Calculated properties

At the PBE0-D3(BJ)/SMD//B3LYP-D4 level, aqueous-phase scission of the silicon–germanium bond in Si(GeH3)(OH)2-GeH3 (a molecular model for SiGe) by NH3 (3 extra explicit H2O, [etchant] = 1 M, associative pathway) (remark: this method missed its lab check; in ωB97M-V/SMD it lies below a neighboring minimum, so is no barrier from that side; the vibrations don't confirm a saddle) shows a Gibbs free energy change ΔG on going from the separated reactants to the second TS (Si–Ge scission) at 25 °C of 71.2 kJ/mol.
At the r2SCAN-D4/SMD//B3LYP-D4 with no outer waters level, the aqueous conversion of [Fe(NO3)(OH)(H2O)4]⁺ (octahedral, sextet, ligand bound by 1 O) to [Fe(NO3)(OH)(H2O)3]⁺ (octahedral, sextet, ligand bound by 2 O) (balanced by liquid water; ligand, in any protonation state: nitrate) (remark: not checked against measurements; a structure keeps a stray imaginary mode) shows a standard Gibbs free energy change at 25 °C of -0.1 kJ/mol.
According to r2SCAN+rVV10//rev-vdW-DF2, CH3CH2CH2 adsorbed on Ru(10-15) (remark: the same calculation in rev-vdW-DF2 missed its lab check) has a formation energy referenced to gas-phase CH4 and H2 of 0.96 eV.
At the RPBE level, Fe on W's site in W in Im-3m shows a local magnetic moment on the solute atom of 2.4 μ_B and a difference in total spin moment between the defective and perfect supercells, M(defect) − M(perfect) of 2.9 μ_B.
According to HSE06 + Boltzmann transport with a constant relaxation time, BNbNi in Cmcm, no. 63 (after r2SCAN structural relaxation, unit cell with c < a < b) (remark: the same calculation in r2SCAN missed its lab check on Hall coefficients for a constant mean free path; the mean Hall coefficient's sign depends on the scattering that is assumed; so anisotropic that a polycrystal's value can lie far from the mean) has an ordinary Hall effect (OHE) coefficient in a weak a-axis magnetic field at 295 K (negative for electrons) of -1.11 ×10⁻¹⁰ m³/C, an ordinary Hall effect (OHE) coefficient in a weak b-axis magnetic field at 295 K (negative for electrons) of 1.03 ×10⁻¹⁰ m³/C, an ordinary Hall coefficient R_0 in the low-field limit (T = 295 K, H ∥ c, negative for electrons) of 0.280 ×10⁻¹⁰ m³/C and an ordinary R_H at 295 K (low-field limit, directional average, negative if electron-like) of 0.069 ×10⁻¹⁰ m³/C.
According to RPBE on r2SCAN+rVV10 geometries, a lone platinum (Pt) atom on free-standing monolayer h-BN with a six-atom vacancy (one ring) singly H-terminated at each of 6 rim atoms (remark: not checked against measurements; a trap on the path costs more to leave; the highest hop lies on one face, not in the crossing) has an E_b for penetration through the sheet, from the landing site of 0.55 eV.
At the r2SCAN+rVV10 level, Pbcn-phase HfO2 with Al substituting 6.25% of the cations, compensated by O vacancies at 1.56% of O sites (fully relaxed, single Hf30Al2O63 SQS) (remark: not checked against measurements) shows a ΔE relative to the polar Pca2_1 phase of 53.8 meV per formula unit.
According to ωB97M-V//ωB97X-D3(BJ), the product complex for the gas-phase abstraction reaction TiCl4 + SiCl3 → TiCl3 + SiCl4 (total electron spin 1/2) (remark: not checked against measurements) has a 298 K enthalpy referenced to the isolated reactants of -140.7 kJ/mol.